compound	theory	result
exchange reaction MoF₅(g) + Al(N(CH₃)₂)3(g) → Mo(N(CH₃)₂)F₄(g) + Al(N(CH₃)₂)2F(g)	ωB97X-D3(BJ)	r(Mo–N) for the bond formed in the first product 1.86 Å; Mayer bond order of the new Mo-N bond in the first product 1.33; charge on Mo in the first product from Hirshfeld population analysis 0.96 e; Al–F internuclear separation for the new bond in the second-listed product 1.66 Å; Mayer bond order of the second product's new aluminum–fluorine bond 1.05; Hirshfeld charge on Al in the second product 0.64 e
gas-phase ligand exchange MoO2I2 + Al(N(CH3)2)3 → MoO2(N(CH3)2)I + Al(N(CH3)2)2I	ωB97X-D3(BJ)	r(Mo–N) for the bond formed in the first product 1.89 Å; Mayer bond order of the new Mo-N bond in the first product 1.06; charge on Mo in the first product from Hirshfeld population analysis 0.81 e; Al–I internuclear separation for the new bond in the second-listed product 2.46 Å; Mayer bond order of the second product's new aluminum–iodine bond 1.13; Hirshfeld charge on Al in the second product 0.52 e
Mo(N(CH₃)₂)4(g) + HCOOH(g) → Mo(N(CH₃)₂)3(HCOO)(g) + HN(CH₃)₂(g)	ωB97X-D3(BJ)	length of the first reactant's molybdenum–nitrogen bond undergoing reaction 1.93 Å; MBO of the reacting Mo–N bond in reactant 1 0.96; Hirshfeld charge of Mo in the first reactant 0.64 e; R_H–O (reacting bond in reactant 2) 0.97 Å; Mayer bond index for the H-O bond that reacts in the second reactant 0.95